| crystal | space group | case | method | remark | result |
|---|---|---|---|---|---|
| Hf3ZrO8 | I-42m | (100)-plane biaxial strain: -1.5% | DFT-PBEsol | - | strain energy Es 7.037 meV per atom; mean biaxial stress (tension positive) -7.205 GPa |
| Nb3Sb | Pm-3n | - | DFT-r2SCAN | doubtful | average DOS within approximately ±0.2 eV of the Fermi level 0.427 states/eV per atom |
| BaAl2ZrSe6 | I-42m | - | DFT-PBE | - | atomic volume 23.9 A^3/atom |
| GeSSe | P3m1 | - | PBE+D3(BJ) | without LO-TO splitting | highest optical phonon frequency at Γ 351 cm-1 |
| spinel CdCr2S4 | Fd-3m | non-spin-polarized | DFT-PBEsol | doubtful: it includes the strain energy of another functional's geometry | energy difference ΔE relative to the ferromagnetically initialised solution 1154 meV per Cr atom |
| SiGe | P63/mmc | - | DFT (LDA) | - | average DOS within approximately ±0.2 eV of the Fermi level 0.364 states/eV per atom; GH 30.48 GPa; E_Hill 81.74 GPa; E − E(P3m1) 271.4 meV per atom; VRH Poisson's ratio 0.341; aggregate compressional wave velocity VP 5.121 km/s |
| MnGaS2I | P2/m | - | DFT-PBEsol | - | net magnetic moment μ 0.00 μB/atom |
| Ti4B3C | Pm | - | DFT-PBE | - | ΔEf -0.79 eV atom⁻¹ |